{"compound": "a C dangling bond (backed by three Si) near the interface of SiO2 on the polar faces of 4H-SiC", "system": "0.8 Å into the 4H-SiC from interface 2, the C face, (000-1), of 4H-SiC against SiO2, total charge 0, reaction: C-H + HCl → C-Cl + H2", "method": "r2SCAN+rVV10", "remark": "one path at one site in one model; an end point may not be fully relaxed; the products have a lower arrangement; not checked against measurements", "relative energy of the final state (zero = neutral passivated site alone + HCl gas) [eV]": 4.58}